Computed values

## amorphous oxide with a metal composition of In:Ga:Zn = 1:1:4, H atom (neighbours Ga at 1.73 Å (which has 3 O), Zn at 1.73 Å (3 O), Zn at 1.96 Å (3 O); nearest O at 2.75 and 2.84 Å) at an O vacancy holding two H (charge 0; as two H on metals; the missing O was bonded to 1 Ga and 2 Zn; nearest metals Zn at 1.8 Å, Zn at 1.9 Å, Ga at 2.4 Å, Zn at 3.3 Å and Ga at 3.3 Å)
HSE06 on r2SCAN geometries results
remark: such values missed their lab check, which had only other elements; a learned potential made the glass
²H QCC (C_Q): -0.046 MHz
electric-field-gradient (EFG) asymmetry η: 0.57

## product complex of the gas-phase reaction Hf(CH3O)3Cp + SiF(OH)(OSiH3)2 → Hf(OSiF(OSiH3)2)(CH3O)2Cp + CH3OH, singlet; second reactant: a molecular model of a silanol beside a fluoride; surface modeled: silica
PBE0-D3(BJ)//ωB97X-D3(BJ) results
remark: not checked against measurements
enthalpy at 298 K with respect to the infinitely separated reactants: -79.3 kJ/mol

## two-atom system of uncharged Ar and I in free space, most stable electronic state found, E = 0 for the dissociated atoms
scalar-relativistic LDA results
remark: not checked against measurements
interatomic potential at 0.25 Å: 9842.7 eV
interatomic potential at 0.3 Å: 6504.3 eV
interatomic potential at 0.35 Å: 4387.1 eV
interatomic potential at 0.4 Å: 3081.7 eV
interatomic potential at 0.45 Å: 2243.3 eV
interatomic potential at 0.5 Å: 1685.0 eV

## bare Mo(110) slab, inhibitor layer of butanethiol (bound by BuSH → C4H9S* + ½ H2), supercell area of 1.54 nm²
optB88-vdW//r2SCAN+rVV10 results
remark: r2SCAN+rVV10 missed its lab check on layers' densities and losses
number of molecules per unit area at saturation (until sites run out or further molecules gain over 2.0 eV less than the first): 5.9 molecules per nm²

## single Sn atom on freestanding 1H-WSe₂ monolayer with an Se divacancy formed by removing the top and bottom Se atoms of one column, at its landing site
r2SCAN+rVV10 results
remark: this method missed its lab check
d⊥ from the sheet mid-plane: 2.43 angstrom

## gaseous YCl2I⁻, doublet, anion of: dichloroiodoyttrium
ωB97X-D3(BJ) results
harmonic wave number ν̃ of vibration 1 of 6 in order of increasing energy: 42 cm^-1
harmonic wave number ν̃ of vibration 2 of 6 in order of increasing energy: 54 cm^-1
harmonic wave number ν̃ of vibration 3 of 6 in order of increasing energy: 69 cm^-1
harmonic wave number ν̃ of vibration 4 of 6 in order of increasing energy: 186 cm^-1
harmonic wave number ν̃ of vibration 5 of 6 in order of increasing energy: 311 cm^-1
harmonic wave number ν̃ of vibration 6 of 6 in order of increasing energy: 330 cm^-1

## amorphous oxide with a metal composition of In:Ga:Zn = 3:1:1, O atom (neighbours Ga at 1.89 Å (which has 4 O), Zn at 1.97 Å (3 O), Zn at 2.09 Å (5 O), In at 2.16 Å (5 O); 2.58 Å from the defect) at an O vacancy (charge +2; the missing O was bonded to 2 In and 2 Zn; nearest metals In at 2.2 Å, In at 2.3 Å, Zn at 2.4 Å, Zn at 2.8 Å and Zn at 3.0 Å), broadening of 1 eV, energy axis shifted so the ZnO peak matches experiment
r2SCAN with a full core hole results
remark: not checked against measurements; a learned potential made the glass
O K-edge XANES peak height (absolute cross section, peak 1 of 2): 1.29 Mb
absolute height of the 2nd of 2 peaks in the oxygen K-edge absorption spectrum: 0.83 Mb

## the aqueous cleavage of the P-O bond of PH(O)(OCH2CH3)-OCH2CH3 by acid hydrolysis with H3O⁺, 3 further explicit waters, etchant at 1 mol/L, associative path
DLPNO-CCSD(T)/CBS//B3LYP-D4 plus ωB97M-V/SMD solvation results
remark: this method missed its lab check; in ωB97M-V/SMD it lies below a neighboring minimum, so is no barrier from that side; probably too high, as the hydronium must stay beside the bond
G(TS3, P-O breaking + H transfer) − G(separated reactants) at 25 °C: 100.7 kJ/mol

## Si3Ge (P-4m2) with Al on 12.5% of the Ge sites (1.5×10²¹ cm⁻³), ordered alloy, periodic array of neutral dopants, at the undoped r2SCAN lattice, no spin-orbit coupling
HSE06 on r2SCAN geometries results
remark: not checked against measurements
carrier group velocity at the Fermi surface divided by that of the pristine host band, corrected for the array's zone folding: 0.99
Bloch character of the unfolded band at the Fermi energy: 83 %
site-projected band weight on Al (Fermi surface): 5.6 %
projection of the pristine host band onto the atom the dopant replaces, at the Fermi surface: 4.2 %

## elemental silicon, C–vacancy pair (V_Si–C_Si), charge -1, spin 1/2, about Cs symmetry, nucleus: C with 3 Si at 1.86 Å, part of the defect, 4.35 Å from the atom with the most spin
DD-PBE0 on HSE06 geometries results
isotropic HFCC for ¹³C: 4.77 MHz
¹³C anisotropic hyperfine parameter b (A∥ = a + 2b): 2.52 MHz
∫(ρ↑ − ρ↓) dV over the atom's Voronoi cell: 0.026 electrons

## reaction Rh(acac)(CO)2* → Rh(CO)2* + acac* on Rh(111) precovered with 23.5 B per nm², 1.57 nm² cell, acac: acetylacetonate
harmonic transition-state theory on rev-vdW-DF2 results
remark: this method missed its lab check on clean surfaces' barriers; the surface itself rearranges; the layer has a lower arrangement that the search missed; the saddle has no imaginary mode on a rigid slab; the search may have missed a lower arrangement of the layer; may be too fast, as any rise to the separated fragments isn't counted
log10 of the rate constant of the forward reaction in s⁻¹ at 200 °C: -9.6
log10 of the rate constant of the forward reaction in s⁻¹ at 300 °C: -5.7
log10 of the rate constant of the forward reaction in s⁻¹ at 400 °C: -2.9

## GaAs(111)B-2×2 free of foreign adsorbates, reaction In(CH3)3(g) → In(CH3)2* + CH3* (dissociative adsorption) at two atoms of one trimer (bare As and bare As), surface supercell of 1.66 nm²
r2SCAN+rVV10 results
remark: other bonds change too
zero-point vibrational energy (ZPVE) correction to the reaction energy of the product relative to the separated reactants: 0.10 eV

## bare Ru(0001), (cyclopentadienyl)tris(dimethylamido)hafnium adsorbed on a full inhibitor layer of isopropanol (bound by iPrOH → C3H7O* + ½ H2; 3.8 per nm²), 1.57 nm² cell, gas at 10 Pa
transition-state theory on optB88-vdW//r2SCAN+rVV10 results
remark: not checked against measurements; with estimated vibrations
log10(θ) at adsorption-desorption equilibrium for the intact molecule, 250 °C, reactions ignored: -8.2

## amorphous HfO₂ with 6.7×10¹⁴ OH/cm², reaction [C4H9N]H* + Hf(NMe2)4 → [C4H9N]Hf(NMe2)3* + HNMe2 (Hf(NMe2)4 = tetrakis(dimethylamido)hafnium) at a full inhibitor layer of butylamine (bound by BuNH2 + OH* → C4H10N* + H2O; 4.2 per nm²), supercell area of 1.19 nm²
HSE06-D3(BJ)//r2SCAN+rVV10 results
remark: not checked against measurements; one patch of a glass that a learned potential made
ETS relative to the separated reactants: 1.77 eV
surface reaction barrier starting from the adsorbed state: 2.55 eV
energy change of reaction from isolated reactants to adsorbed products: 0.73 eV
ΔE, separated reactants → separated products: 0.36 eV

## HfO₂ in the antipolar orthorhombic Pbca structure with a non-compensated O vacancy content of 6.25% (per O site), unstrained Hf₃₂O₆₀ supercell
HSE06 on r2SCAN+rVV10 geometries results
remark: not checked against measurements
calculated energy band gap (counting any defect levels): 1.72 eV

## gallium(III) nitride, N-site vacancy, total magnetic moment 0 μB for q = +1 and 1 μB for q = 0
HISS results
remark: this method missed its lab check
(+1/0) thermodynamic transition level above the valence band edge: 3.62 eV
donor ionization energy (+1/0): 0.43 eV

## 4H-carborundum, Ti-on-Si substitution, 4H polytype, charge -1, spin 1/2, on the quasi-cubic site of Si, about C1 symmetry, nucleus: Ti with 4 C at 2.02 to 2.12 Å, part of the defect and with the most spin
hybrid DFT (HSE06) results
remark: transition-metal guests' couplings missed their lab check; not fully relaxed; sensitive to the k-mesh; much of the isotropic part may be the PAW potential's error; the orbital term is left out, and may be large
⁴⁷Ti hyperfine matrix eigenvalue with the smallest absolute value: 10.4 MHz
principal value of A(⁴⁷Ti) with the second-largest magnitude: 20.8 MHz
largest-magnitude principal value of the ⁴⁷Ti hyperfine tensor: 55.6 MHz
core spin-polarisation contribution to the ⁴⁷Ti Fermi contact term: 48.6 MHz

## short-circuited Pt(001)/PbTiO₃(001)/Pt(001) capacitor with a tetragonal P4mm film, 17 cation planes thick, ending in PbO, fcc Pt strained to fit the film, abrupt single-domain model, with Sr in place of all the outermost cations at its top interface, polarized toward the top interface
r2SCAN+rVV10 results
remark: not checked against measurements; carriers spilled into the film in r2SCAN+rVV10, so barriers and fields reflect a pinned band edge, not the interface
thickness-direction zero-field polarization of the structure midway through the film: 66.1 μC cm⁻²
electric displacement field at the center of the film: 63.4 μC cm⁻²

## the gas-phase ion-pair formation e⁻ + Lu(OH) → Lu⁺ + OH⁻ + e⁻
r2SCAN-D4//ωB97X-D3(BJ) results
remark: not checked against measurements
thermodynamic threshold (T = 0 K): 10.08 eV

## Cu-Al compound Cu₃Al in Pmmn, V_Cu–V_Al complex, cell chosen so that a < b
DFT (r2SCAN) results
remark: this method missed its lab check on diffusion in compounds; its lowest form is 2 × Cu vacancy plus Cu on Al's site
effective defect formation energy in the stoichiometric compound at 300 °C: 2.31 eV

## ZrF₄ (β polymorph), (-111) surface, reaction Zr(HCOO)2* + 2 F* → Zr vacancy + ZrF2(HCOO)2(g) at a top Zr atom (originally bonded to 6 F), cell area 1.80 nm²
RPBE//r2SCAN+rVV10 results
remark: not checked against measurements
desorption energy (E_des) of the etch product: 0.15 eV

## aqueous Si–N bond cleavage by OH⁻ at a SiH-NH corner site of the Si₄(NH)₆ cage model of silicon nitride (other corners H-terminated), 3 additional explicit water molecules, 1 M etchant, associative mechanism
r2SCAN-D4/SMD//B3LYP-D4 results
remark: this method missed its lab check; the change with temperature is unreliable; ωB97M-V's Si-N barriers are far below those from measured etch rates
per-bond log10 TST rate (rate in s⁻¹) for 1 M etchant at T = 80 °C: 4.9

## InGaZnO₄ with an amorphous structure, Zn atom (bonded to 4 O; 3.93 Å from the defect) at an O vacancy (charge 0; the missing O was bonded to 1 In and 3 Zn; nearest metals In at 1.5 Å, Zn at 2.0 Å, Zn at 2.1 Å, Zn at 2.2 Å and Ga at 3.9 Å)
DFT (r2SCAN) results
remark: not checked against measurements; a learned potential made the glass; with the core hole its sign may differ
Zn 1s binding energy shift in the initial-state approximation, relative to the Zn mean in the pristine film: 0.14 eV
Zn 1s binding energy shift in the initial-state approximation, relative to the same atom without the defect: 0.33 eV

## substitutional N on the O site in amorphous In-Zn-O (In:Zn = 1:2), at an O site with original Zn–O bond lengths of 1.88, 1.92, 1.94 and 2.12 Å
HSE06 (relaxed in HSE06) results
remark: a learned potential made the glass; not checked against measurements, and a related check on crystals missed; one site in one model
energy change on filling the oxygen vacancy from ½N₂ (charge 0 before and -1 after, Fermi level at the conduction band edge, negative if favourable): 1.06 eV
energy change on filling the oxygen vacancy from ½N₂ (charge +2 before and -1 after, Fermi level at the conduction band edge, negative if favourable): 1.81 eV